Compound  Symmetry  Case  Theory  Remark  Result
cubic boron monoarsenide  F-43m  Cr_B, charge-state-specific ground-state geometry  r²SCAN  not checked against measurements  minimum eigenvalue of the elastic dipole tensor P(q = -1), electron chemical potential at the VBM (positive for a defect that expands the host) 7.1 eV; intermediate principal value of the force dipole tensor (elastic dipole, positive for dilation of the crystal) in the -1 charge state, EF at the valence band top 18.2 eV; P_max(q = -1, EF = E_VBM), largest eigenvalue of the elastic dipole tensor (positive = expansion) 18.2 eV
zirconium orthosilicate  I4_1/amd  Va_O–La_Zr complex, charge-state-specific ground-state geometry  HSE  not checked against measurements  minimum eigenvalue of the elastic dipole tensor P(q = -1), electron chemical potential at the VBM (positive for a defect that expands the host) 12.6 eV; intermediate principal value of the force dipole tensor (elastic dipole, positive for dilation of the crystal) in the -1 charge state, EF at the valence band top 19.0 eV; P_max(q = -1, EF = E_VBM), largest eigenvalue of the elastic dipole tensor (positive = expansion) 20.2 eV
w-aluminium nitride  -  Sc_Al–O_N complex, charge-state-specific ground-state geometry  r²SCAN  not checked against measurements  minimum eigenvalue of the elastic dipole tensor P(q = -1), electron chemical potential at the VBM (positive for a defect that expands the host) 9.2 eV; intermediate principal value of the force dipole tensor (elastic dipole, positive for dilation of the crystal) in the -1 charge state, EF at the valence band top 19.1 eV; P_max(q = -1, EF = E_VBM), largest eigenvalue of the elastic dipole tensor (positive = expansion) 21.2 eV
wurtzite gallium(III) nitride  P6_3mc  H_i–Zn_Ga complex, charge-state-specific ground-state geometry  r²SCAN  not checked against measurements  algebraically smallest eigenvalue of Pij, the elastic dipole tensor, in the 0 charge state (positive if the crystal expands) 7.0 eV; intermediate eigenvalue of the elastic dipole tensor in charge state 0 (positive for lattice expansion) 7.0 eV; largest eigenvalue of the defect force-dipole tensor at charge 0 (positive when the defect expands the lattice) 11.0 eV